At the DFT-PBEsol level, interstitial F transport along the Σ3 (112)[11̄0] symmetric tilt grain boundary of CsCl-prototype RhAl (remark: not checked against measurements) shows a defect formation energy at the boundary minus that of the same defect in bulk RhAl of -1.50 eV.

At the RPBE at r2SCAN's lattice level, Si on In's site next to Ti on In's site in bixbyite In2O3 [Ia-3] (charge +2, C1 symmetry, local vibrational mode: the highest of 5 found about its light atoms, mainly a stretch of O-Si) (remark: its lab check passed, but had no case like this) shows a vibrational frequency in the harmonic approximation of 772 cm⁻¹.

According to DFT (r2SCAN), Mg substituting for Cu at the (112)[1-10] symmetric tilt grain boundary in θ-CuAl2 (substituting for Cu 1.5 Å from the boundary plane, one solute atom per 0.83 nm²) (remark: not checked against measurements) has an E_seg relative to a substitutional site in bulk CuAl₂ (negative if bound) of -0.30 eV.

At the binary-encounter-Bethe (BEB) theory on G0W0 levels//ωB97X-D3(BJ) level, gaseous TaEtCl2 (name: dichloro(ethyl)tantalum) (remark: not checked against measurements; a ground state's spin is unsure) shows a total electron-impact ionization cross section at 8 eV of 0.0880 Å², a total electron-impact ionization cross section at 10 eV of 0.537 Å², a total electron-impact ionization cross section at 12 eV of 1.21 Å², a total electron-impact ionization cross section at 15 eV of 3.65 Å², a total electron-impact ionization cross section at 20 eV of 8.18 Å² and a total electron-impact ionization cross section at 30 eV of 13.9 Å².

According to HSE06 on r2SCAN+rVV10 geometries, zinc-blende-type Al₀.₇₅Sc₀.₂₅N alloyed with Ca and Si at cation fractions of 4.17% and 4.17%, respectively (zero external stress, random alloy modelled by one Al₃₂Sc₁₂Si₂Ca₂N₄₈ SQS) (remark: not checked against measurements) has a ΔE vs. wurtzite (B4) of 128.2 meV per formula unit.

At the DFT (r2SCAN) level, the P_Si-Hᵢ associate in alpha-quartz silica [P3₂21] (net magnetization 0 μB (q = 0), 1 μB (q = -1)) (remark: one charge is never the lowest (negative U); one vibration describes it poorly; from an extrapolated curve; such barriers missed their lab check, and real ones can be far lower) shows a classical electron capture barrier at charge 0 from the configuration coordinate diagram of 0.61 eV, a Marcus activation energy for electron capture by the defect in charge state 0 of 0.55 eV and a non-radiative hole-capture barrier by Marcus theory, starting from charge state -1 of 1.12 eV.

At the DFT (r2SCAN) level, the Si_Y-Zr_Y associate in cubic yttrium oxide (charge 0, on the Y site with 6 O at 2.25 to 2.33 Å, atom: O with 1 Zr at 2.06 Å and 2 Y at 2.18 to 2.20 Å, 2.1 Å from the defect) shows a net Bader charge on O in the ground state of -1.38 e and a change in O Bader charge relative to the perfect crystal of 0.09 e.

According to PBEsol on r2SCAN geometries, vacancy-assisted Os migration in niobium nitride (NbN) [P6̄m2] (replacing nitrogen, with a nitrogen-site vacancy as its partner) (remark: the same calculation in r2SCAN missed its lab check; may not be converged with the cell's size) has a Q at fixed vacancy concentration of 1.24 eV.

At the DFT (r2SCAN) level, the Y_Hf-Hᵢ associate in hafnium oxide (HfO₂) [Pca2₁] (charge -2, C1 symmetry, local vibrational mode: the 3rd highest of 3) shows a vibrational frequency in the harmonic approximation of 1135 cm⁻¹, a harmonic frequency calculated in the 96-atom host supercell with one k-point of 1134 cm⁻¹ and a harmonic LVM frequency ω after D-for-H substitution at the defect of 844 cm⁻¹.

According to DFT (r2SCAN), an O vacancy with added H near the interface of Al2O3 on As-terminated In0.5Ga0.5As(001) (2.8 Å into the amorphous Al2O3 from interface 1, the upper As-terminated (001) face of In0.5Ga0.5As against Al2O3) (remark: one site in one model; not checked against measurements) has a H dissociation energy to an interstitial site 5.0 Å into a-Al₂O₃, E_F at the In₀.₅Ga₀.₅As VBM (positive if bound) of 0.73 eV, a H passivation (binding) energy vs. interstitial H at 5.0 Å depth in amorphous Al₂O₃, E_F − E_V = E_g/2 in In₀.₅Ga₀.₅As, positive if bound of 0.53 eV and a hydrogen binding energy relative to the interstitial 5.0 Å inside amorphous Al₂O₃, with the Fermi level at the In₀.₅Ga₀.₅As conduction band minimum (positive if bound) of 0.34 eV.

At the PBEsol ΔSCF on r2SCAN+rVV10 geometries level, a C atom (in C3CoNO4; bonded to O and Co, and to Ir of the surface) of reacted Co(CO)3(NO) (split into C2CoNO3 (on Ir) and CO (on Ir and O)) on p(2×2)-O/Ir(111) (0.25 ML, fcc hollow) (areal coverage of 0.98 per square nanometer) (remark: not checked against measurements; other products may be lower) shows a C 1s CLS with the bare substrate's work function added, vs. gaseous Co(CO)₃(NO) (C site bonded to O and Co) of -2.38 eV.

According to LC-ωPBE-D3(BJ)/SMD//B3LYP-D4, the reaction Si(SiH₃)(OH)₂-SiH₃ + HF (Si-Si cleavage, aqueous, Si cluster model) (no further explicit waters, etchant at 1 mol/L, direct path with no adduct) (remark: this method missed its lab check) has a ΔG‡(25 °C, largest rise from reactants or any earlier minimum) of 157.1 kJ mol⁻¹ and a log10 of the Eyring rate constant per bond (s⁻¹) at 25 °C and 1 M etchant of -14.7.

At the G0W0@ωB97X-D3(BJ)//ωB97X-D3(BJ) level, gaseous RhF2 (name: rhodium difluoride) (remark: not checked against measurements) shows a binding energy of occupied level 7, counted from the highest, with levels of like energy grouped of 14.8 eV, a binding energy of occupied level 8, counted from the highest, with levels of like energy grouped of 15.0 eV, a binding energy of occupied level 9, counted from the highest, with levels of like energy grouped of 16.4 eV, a binding energy of occupied level 10, counted from the highest, with levels of like energy grouped of 17.6 eV, a binding energy of occupied level 11, counted from the highest, with levels of like energy grouped of 35.3 eV and a binding energy of occupied level 12, counted from the highest, with levels of like energy grouped of 36.1 eV.

According to r2SCAN+rVV10, a 5-atom Nb cluster on monolayer MoSe2 (unreacted with the surface) (remark: this method missed its lab check; the flat form isn't level) has an energy change on going from the flat-lying to the heaped or upright form of -1.67 eV.

According to LC-ωPBE-D3(BJ)/SMD//B3LYP-D4, the aqueous cleavage of the Si-Ge bond of Si(OH)3-GeH3 (a cluster model of SiGe) by NH2O⁻ (3 further explicit waters, etchant at 1 mol/L, associative path) (remark: this method missed its lab check; the change with temperature is unreliable; ωB97M-V's barriers for Ge and SiGe are far above those from measured etch rates) has a log10 of the Eyring rate constant per bond (s⁻¹) at 80 °C and 1 M etchant of 5.9.

According to DD-PBE0 on HSE06 geometries, Moᵢ in wurtzite gallium nitride (charge +2, spin 1, about Cs symmetry, nucleus: Ga with 4 N at 1.94 to 1.96 Å, 3.68 Å from the atom with the most spin, mean of 2 alike) has a ⁶⁹Ga quadrupolar coupling constant C_Q of 6.56 MHz and an atomic spin population (Voronoi partitioning) of 0.007 electrons.

According to HSE06 on r2SCAN geometries, an In atom (bonded to 6 O at 2.10 to 2.52 Å) in amorphous multicomponent oxide with In, Ga and Zn cations in a mole ratio of 3:2:1 (non-defective cell, melt-quench realization 7) (remark: such values missed their lab check, which had only other elements; a learned potential made the glass; the sign means little, as η is near 1) has a ¹¹⁵In C_Q of -212 MHz.

At the hybrid DFT (HSE06) level, a Si atom (bonded to 2 O at 1.61 to 1.89 Å, 1 S at 2.06 Å and 1 Si at 2.35 Å; bonded to the added S; at the Si0.75Ge0.25/SiO2 interface at the channel's upper face) at a Si dangling bond (backed by one Ge, one O and one Si) with added S (charge +1; at the Si0.75Ge0.25/SiO2 interface at the channel's upper face) in a stack of HfO2/SiO2 on Si0.75Ge0.25(001) strained to Si (remark: one small model of the interface; the alloy is an ordered stand-in; the defect has rebonded away from its first site) shows a Si IAO charge (ground state) of 1.06 e.

According to transition-state theory on RPBE//r2SCAN+rVV10, the etch step *TiF2 + HF(g) → *TiF2-F + H (on 1 O) (HF splitting its H-F bond) on fluorinated anatase TiO2(101), with 5.2 terminal F and 5.2 bridging F per nm² (1.16 nm² cell) (remark: not checked against measurements) has a log₁₀[r(1 Torr, 25 °C)/s⁻¹] for reaction from the gas phase (r per free site) of -21.1, a log₁₀[r(1 Torr, 250 °C)/s⁻¹] for reaction from the gas phase (r per free site) of -11.1 and a log₁₀[r(1 Torr, 600 °C)/s⁻¹] for reaction from the gas phase (r per free site) of -5.8.

At the G0W0@ωB97X-D3(BJ)//ωB97X-D3(BJ) level, gaseous WO2Cl2 (name: dichlorodioxotungsten) (remark: not checked against measurements) shows a binding energy of occupied level 1, counted from the highest, with levels of like energy grouped of 12.0 eV, a binding energy of occupied level 2, counted from the highest, with levels of like energy grouped of 12.5 eV, a binding energy of occupied level 3, counted from the highest, with levels of like energy grouped of 12.9 eV, a binding energy of occupied level 4, counted from the highest, with levels of like energy grouped of 13.0 eV, a binding energy of occupied level 5, counted from the highest, with levels of like energy grouped of 13.4 eV and a binding energy of occupied level 6, counted from the highest, with levels of like energy grouped of 14.3 eV.

According to LAK on r2SCAN geometries, a Ga atom (with a share of the trapped electrons; neighbours O at 1.91, 1.92, 2.10 and 2.17 Å; nearest metal Ga at 2.40 Å; 4.66 Å from the defect) at interstitial H (charge -1; as a hydroxyl; nearest metals Ga at 2.3 Å, Ga at 2.4 Å, Ga at 2.4 Å, Zn at 2.7 Å and Ga at 3.1 Å) in amorphous Ga-Zn mixed oxide with a molar Ga-to-Zn ratio of 5:1 (remark: such values missed their lab check; a learned potential made the glass; metals trap two of the electrons; includes a lasting rearrangement of the glass) has a ⁷¹Ga quadrupole coupling constant (C_Q) of -32.5 MHz and a quadrupolar asymmetry of 0.27.

According to DD-PBE0 on HSE06 geometries, the Ga_Si-Mnᵢ associate in diamond cubic silicon (charge +1, spin 5/2, about C3v symmetry, nucleus: Si with 4 Si at 2.35 to 2.36 Å, 4.48 Å from the atom with the most spin, mean of 6 alike) (remark: the isotropic part lacks core polarization) has a ²⁹Si Fermi contact term of -1.45 MHz and a b(²⁹Si) (A∥ = a + 2b) of -0.26 MHz.

At the r2SCAN+rVV10 level, Be/Hf co-doped rocksalt AlN with 8.33% Be and 8.33% Hf on the cation sites (zero external stress, random alloy modelled by one Al₄₀Be₄Hf₄N₄₈ SQS) (remark: not checked against measurements) shows a lattice parameter a of 4.090 Å.

According to hybrid DFT (HSE06), interstitial O near the interface of orthorhombic Hf0.5Zr0.5O2(100) on amorphous Al2O3 (0.6 Å into the orthorhombic Hf0.5Zr0.5O2 from interface 1, bonded to 1 Hf + 1 O + 1 Zr at charge 0, bonded to 2 Al + 1 Hf + 1 Zr at charge -2, Fermi level at the VBM of orthorhombic Hf0.5Zr0.5O2, against O2 molecules) (remark: one site in one model; the defect moves or rebonds away from this site; its depth differs with its charge; not checked against measurements) has a formation energy, charge state -2 of 6.16 eV.